Simulation summary

We ran HSE06 on r2SCAN+rVV10 geometries on the polar o-phase of ZrO2 (Pca2₁) ((101) film, ε_xx = ε_yy = -2%, lowest unconstrained switching pathway found, 32 f.u. switched) and found that its calculated band gap (at the transition state) is 5.54 eV.
When polar orthorhombic (Pca21) Hf0.5Zr0.5O2 with La on 12.5% of the cation sites and compensating vacancies on 3.12% of the O sites ((111) film at 0% biaxial strain, one quasi-random Hf14Zr14La4O62 cell, uniform polarization reversal with oxygen crossing the cation planes, through Pbcm) is calculated with HSE06 on r2SCAN+rVV10 geometries (remark: includes an atom's hop to another site), the calculated band gap (at the transition state) is 4.50 eV.
We ran r2SCAN+rVV10 on a bilayer of H-WSeTe (Se-W-Te from the bottom) in AbA CaC stacking (stacking listed bottom to top, anions in uppercase) (remark: not checked against measurements) and found that its calculated band gap is 0.78 eV.
We ran r2SCAN+rVV10 on monoclinic ZrO2, space group P21/c, anion-doped with carbon (1.56% of anion sites) and containing 1.56% compensating oxygen vacancies (supercell of Zr32CO62, σ_ij = 0 for all components) (remark: not checked against measurements) and found that its calculated band gap (counting any defect levels) is 2.75 eV.
When vacancy-compensated Lu-doped Hf0.5Zr0.5O2 in the antipolar Pbca structure, 6.25% Lu on cation sites, 1.56% V_O on O sites (in-plane cell vectors of the polar phase's (001) plane scaled by 0% biaxial strain, own orientation of lowest energy, one special quasi-random Hf15Zr15Lu2O63 cell) is calculated with LDA (remark: not checked against measurements), the calculated band gap (counting any defect levels) is 3.44 eV.
We ran LDA on a bilayer of GaSe-type GaInS2 (S-In-Ga-S from the bottom) on ZrS2 in AbC AccA stacking (stacking notation starts at the bottom, capitals mark anions, common in-plane lattice imposed on the layers) (remark: not checked against measurements) and found that its calculated band gap is 0.98 eV.
When Ti-doped polar orthorhombic Hf0.5Zr0.5O2 (Pca2₁) with Ti on 12.5% of cation sites (biaxially strained (0%) (111) film, single Hf14Zr14Ti4O64 SQS, coherent polarization reversal by exchange of the polar and nonpolar spacer layers) is calculated with HSE06 on r2SCAN+rVV10 geometries (remark: another path to the same state is lower), the calculated band gap (at the transition state) is 4.97 eV.
When layered hexagonal (held flat) GaN with Sr on 16.7% of the cation sites and Ge on 16.7% of the cation sites (stress-free, one quasi-random Ga32Sr8Ge8N48 cell) is calculated with HSE06 on r2SCAN+rVV10 geometries (remark: this method missed its lab check), the calculated band gap (counting any defect levels) is 1.63 eV.